{"compound": "CuAgAl2Se4", "space_group": "I-4", "method": "PET-MAD-S 1.6+D3(BJ) (machine-learned potential)", "energy of formation [eV per atom]": -0.72}